DFT results

- Ru(0001)-(2×2) with 0.25 ML of O in hcp sites, In atom (bonded to 3 Cl, and to 3 Ru of the surface) of intact adsorbed InCl3, areal coverage of 0.99 per square nanometer: r2SCAN+rVV10 (remark: partly dissociated, with a bond stretched by over 18%; at best metastable, as a reacted form is lower) In-Cl bond length (min) 2.30 Å, largest bond length d(In–Cl) 2.80 Å, minimum In–Ru bond distance to the substrate 2.69 Å, longest In–Ru(surf) bond length 2.91 Å, height z (z = 0 at the top heavy atom of the adsorbate-free surface) 1.2 Å